Calculated properties

When the reaction SiH3(NSi2H6) → SiH2(NSi2H6)* + H* at a full inhibitor layer of (dimethylamino)trimethylsilane (bound by SiMe3(NMe2) → SiC5H14N* + ½ H2; 2.0 per nm²) on W (110), bare (1.48 nm² cell, gas at 10 Pa) is calculated with transition-state theory on optB88-vdW//r²SCAN+rVV10 (remark: not checked against measurements; the inhibitors move aside, over an unknown barrier; with estimated vibrations), the lg(k_rev/s⁻¹), T = 250 °C is 10.0 and the log10 of the reaction probability at 250 °C is 0.0. When the reaction [C4H9S]* + MoOF4 → F* + [C4H9S]MoOF3* at a full inhibitor layer of butanethiol (bound by BuSH → C4H9S* + ½ H2; 5.6 per nm²) on TiN (100), bare (1.78 nm² cell, gas at 10 Pa) is calculated with transition-state theory on optB88-vdW//r²SCAN+rVV10 (remark: not checked against measurements; from a constrained structure, not a true saddle; in the adsorbed product the ligand only bridges to the surface; other bonds change too; the reference layer relaxed to a lower form; the top may be a constrained point on the way into the layer; with estimated vibrations), the lg(k_rev/s⁻¹), T = 400 °C is 1.6. We ran transition-state theory on rev-vdW-DF2//r²SCAN+rVV10 on the reaction HfCp2Cl2 → C10H9Cl2Hf* + H* (by C-H scission; HfCp2Cl2 = dichlorobis(cyclopentadienyl)hafnium) on Ru (0001), bare (1.01 nm² cell, gas at 10 Pa) (remark: this method missed its lab check on sticking probabilities; a higher saddle may lie on the way; a lower path may exist; other bonds change too; with estimated vibrations) and found that its lg(k_rev/s⁻¹), T = 250 °C is 8.5 and its log10 of the reaction probability at 250 °C is 0.0.